compound & symmetry & theory & result \\
\hline
NaMn2Cr3S8 & R3m & r2SCAN & electrons per atom (filled shells, Mn 3d) 5.2; band centre from the valence band top (filled shells, Mn 3d) -3.17 eV; electrons per atom (filled shells, Cr 3d) 4.7; band centre from the valence band top (filled shells, Cr 3d) -2.17 eV; electrons per atom (filled shells, S 3p) 4.8; band centre from the valence band top (filled shells, S 3p) -3.03 eV \\
C16H6F4N4 & P21/c & r²SCAN+rVV10 & electrons per atom (filled shells, F 2p) 5.2; band centre from the valence band top (filled shells, F 2p) -6.34 eV \\
CoRh2Ga4 & R-3m & r2SCAN & electrons per atom (filled shells, Co 3d) 7.9; band centre from the Fermi level (filled shells, Co 3d) -1.79 eV; electrons per atom (filled shells, Rh 4d) 8.4; band centre from the Fermi level (filled shells, Rh 4d) -2.88 eV; electrons per atom (filled shells, Ga 4s) 1.0; band centre from the Fermi level (filled shells, Ga 4s) -7.32 eV \\
Er6CoTe2 & Amm2 & r²SCAN+rVV10 & electrons per atom (filled shells, Te 5p) 4.3; band centre from the Fermi level (filled shells, Te 5p) -4.52 eV \\